{"formula": "alpha-alumina", "case": "defect pair of Al-site Mg and Al-site Zn, in its lowest form at each charge", "xc": "DFT (r2SCAN)", "remark": "the supercell may bias an open shell's anisotropy; not checked against measurements", "lowest principal value of the elastic dipole (positive if it expands the crystal) (charge -1, Fermi level at the valence band top) [eV]": 6.2, "middle principal value of the elastic dipole (positive if it expands the crystal) (charge -1, Fermi level at the valence band top) [eV]": 16.1, "highest principal value of the elastic dipole (positive if it expands the crystal) (charge -1, Fermi level at the valence band top) [eV]": 19.1}
{"formula": "hexagonal lanthanum oxide", "case": "defect pair of La-site Zr and an O interstitial, in its lowest form at each charge", "xc": "hybrid DFT (HSE06)", "remark": "not checked against measurements", "lowest principal value of the elastic dipole (positive if it expands the crystal) (charge +1, Fermi level at the valence band top) [eV]": -3.2, "middle principal value of the elastic dipole (positive if it expands the crystal) (charge +1, Fermi level at the valence band top) [eV]": -0.9, "highest principal value of the elastic dipole (positive if it expands the crystal) (charge +1, Fermi level at the valence band top) [eV]": 8.8}
{"formula": "rock-salt magnesium oxide", "case": "defect pair of Mg-site Al and Mg-site Li, in its lowest form at each charge", "xc": "DD-r2SCAN", "remark": "the supercell may bias an open shell's anisotropy; not checked against measurements", "lowest principal value of the elastic dipole (positive if it expands the crystal) (charge +1, Fermi level at the valence band top) [eV]": -4.1, "middle principal value of the elastic dipole (positive if it expands the crystal) (charge +1, Fermi level at the valence band top) [eV]": -3.6, "highest principal value of the elastic dipole (positive if it expands the crystal) (charge +1, Fermi level at the valence band top) [eV]": -2.3}
{"formula": "3C-silicon carbide", "case": "defect pair of Si-site S and a Si vacancy defect, in the lowest form on its migration path", "xc": "DFT (PBEsol)", "remark": "not checked against measurements", "lowest principal value of the elastic dipole (positive if it expands the crystal) (charge +1, Fermi level at the valence band top) [eV]": -32.6, "middle principal value of the elastic dipole (positive if it expands the crystal) (charge +1, Fermi level at the valence band top) [eV]": -7.6, "highest principal value of the elastic dipole (positive if it expands the crystal) (charge +1, Fermi level at the valence band top) [eV]": 0.3}
{"formula": "wurtzite aluminum nitride", "sg": "P6₃mc", "case": "defect pair of Al-site Li and Al-site Mg, in its lowest form at each charge", "xc": "DD-r2SCAN", "remark": "not checked against measurements", "lowest principal value of the elastic dipole (positive if it expands the crystal) (charge -1, Fermi level at the valence band top) [eV]": 2.8, "middle principal value of the elastic dipole (positive if it expands the crystal) (charge -1, Fermi level at the valence band top) [eV]": 16.8, "highest principal value of the elastic dipole (positive if it expands the crystal) (charge -1, Fermi level at the valence band top) [eV]": 20.1}
{"formula": "carbon", "sg": "Fd3̄m", "case": "defect pair of an As substitutional and a Be substitutional, in its lowest form at each charge", "xc": "hybrid DFT (HSE06)", "lowest principal value of the elastic dipole (positive if it expands the crystal) (charge -1, Fermi level at the valence band top) [eV]": 36.4, "middle principal value of the elastic dipole (positive if it expands the crystal) (charge -1, Fermi level at the valence band top) [eV]": 42.4, "highest principal value of the elastic dipole (positive if it expands the crystal) (charge -1, Fermi level at the valence band top) [eV]": 42.4}
{"formula": "alpha-quartz germanium dioxide", "sg": "P3₁21", "case": "defect pair of Ge-site Hf and H at an interstitial site, in its lowest form at each charge", "xc": "hybrid DFT (HSE06)", "remark": "not checked against measurements", "lowest principal value of the elastic dipole (positive if it expands the crystal) (charge +1, Fermi level at the valence band top) [eV]": 0.5, "middle principal value of the elastic dipole (positive if it expands the crystal) (charge +1, Fermi level at the valence band top) [eV]": 3.5, "highest principal value of the elastic dipole (positive if it expands the crystal) (charge +1, Fermi level at the valence band top) [eV]": 5.7}
{"formula": "beta-Ga2O3", "sg": "C2/m", "case": "Ca on Ga's site next to Zr on Ga's site, in its lowest form at each charge", "xc": "DD-r2SCAN", "remark": "not checked against measurements", "lowest principal value of the elastic dipole (positive if it expands the crystal) (charge 0) [eV]": 23.4, "middle principal value of the elastic dipole (positive if it expands the crystal) (charge 0) [eV]": 26.0, "highest principal value of the elastic dipole (positive if it expands the crystal) (charge 0) [eV]": 29.0}
{"formula": "monoclinic hafnium oxide", "sg": "P2₁/c", "case": "defect pair of Hf-site Sn and Hf-site Sn, in its lowest form at each charge", "xc": "HSEsol", "remark": "not checked against measurements", "lowest principal value of the elastic dipole (positive if it expands the crystal) (charge 0) [eV]": -3.1, "middle principal value of the elastic dipole (positive if it expands the crystal) (charge 0) [eV]": -1.4, "highest principal value of the elastic dipole (positive if it expands the crystal) (charge 0) [eV]": 3.8}
{"formula": "zinc-blende indium phosphide", "sg": "F4̄3m", "case": "C at an interstitial site, in the lowest form on its migration path", "xc": "DFT (PBEsol)", "remark": "a rival form or path lies close; the same calculation in r2SCAN missed its lab check", "lowest principal value of the elastic dipole (positive if it expands the crystal) (charge +2, Fermi level at the valence band top) [eV]": 7.8, "middle principal value of the elastic dipole (positive if it expands the crystal) (charge +2, Fermi level at the valence band top) [eV]": 9.3, "highest principal value of the elastic dipole (positive if it expands the crystal) (charge +2, Fermi level at the valence band top) [eV]": 9.3}
{"formula": "diamond cubic Si", "sg": "Fd-3m", "case": "Au on Si's site next to N on Si's site, in its lowest form at each charge", "xc": "hybrid DFT (HSE06)", "lowest principal value of the elastic dipole (positive if it expands the crystal) (charge +1, Fermi level at the valence band top) [eV]": -21.7, "middle principal value of the elastic dipole (positive if it expands the crystal) (charge +1, Fermi level at the valence band top) [eV]": -13.6, "highest principal value of the elastic dipole (positive if it expands the crystal) (charge +1, Fermi level at the valence band top) [eV]": 1.4}
{"formula": "monoclinic ZrO2", "sg": "P21/c", "case": "C on O's site next to Y on Zr's site, in its lowest form at each charge", "xc": "hybrid DFT (HSE06)", "remark": "not checked against measurements", "lowest principal value of the elastic dipole (positive if it expands the crystal) (charge +3, Fermi level at the valence band top) [eV]": 10.1, "middle principal value of the elastic dipole (positive if it expands the crystal) (charge +3, Fermi level at the valence band top) [eV]": 16.4, "highest principal value of the elastic dipole (positive if it expands the crystal) (charge +3, Fermi level at the valence band top) [eV]": 23.7}
{"formula": "wurtzite gallium nitride", "case": "defect pair of Ga-site Li and Ga-site Sn, in its lowest form at each charge", "xc": "DD-r2SCAN", "remark": "not checked against measurements", "lowest principal value of the elastic dipole (positive if it expands the crystal) (charge 0) [eV]": 8.6, "middle principal value of the elastic dipole (positive if it expands the crystal) (charge 0) [eV]": 10.0, "highest principal value of the elastic dipole (positive if it expands the crystal) (charge 0) [eV]": 12.3}
{"formula": "low quartz (silica)", "case": "defect pair of Si-site Ga and Si-site Ga, in its lowest form at each charge", "xc": "DD-r2SCAN", "remark": "the pair may not be bound; not checked against measurements", "lowest principal value of the elastic dipole (positive if it expands the crystal) (charge -2, Fermi level at the valence band top) [eV]": 1.5, "middle principal value of the elastic dipole (positive if it expands the crystal) (charge -2, Fermi level at the valence band top) [eV]": 3.4, "highest principal value of the elastic dipole (positive if it expands the crystal) (charge -2, Fermi level at the valence band top) [eV]": 6.5}